PBE gives AlLaO₃ [P3m1] an electron effective mass m* of 0.38 m_0.

r²SCAN+rVV10 gives BaSc2HfO6 [P4/mmm] an electron effective mass m* of 0.63 m_0.